Calculated properties

We ran GGA-PBE on Rb6GaAlO6 [Cm] (-2.4% biaxial strain parallel to (001)) and found that its mean electron mass is 0.37 m_e.
When Tl3GeF7 [P4/mbm] (-1.6% biaxial strain in the (001) plane) is calculated with GGA-PBEsol, the theoretical smallest direct gap is 3.396 eV.